Computed values

Task: estimate the r2SCAN result for an In atom (bonded to 4 O and 1 H; to 5 O without the defect; 1.86 Å from the defect) at an O vacancy holding one H (charge +1; as H on metal; the missing O was bonded to 1 In and 2 Zn; nearest metals Zn at 1.8 Å, In at 2.2 Å, Zn at 2.9 Å, Ga at 3.1 Å and Ga at 3.2 Å) in low-density non-crystalline InGaZnO4 (mass density 5.24 g/cm³) (remark: not checked against measurements; a learned potential made the glass; without the cell's charged background, about 0.2 eV higher per unit of positive charge; with the core hole its sign may differ).
Answer: initial-state In 1s binding-energy shift (relative to its element's mean in the defect-free film) 0.45 eV and initial-state In 1s binding-energy shift (relative to the same atom without the defect) 0.31 eV